Computed values

Task: estimate the HSE result for the La-decorated O vacancy (2 adjacent Hf replaced with 2 La) in the vicinity of the a-HfO$_2$-on-a-SiO$_2$ interface (1.2 Å into the amorphous HfO2 from interface 1) (remark: one site in one model).
Answer: total spin magnetization in charge state -2 0.00 Bohr magnetons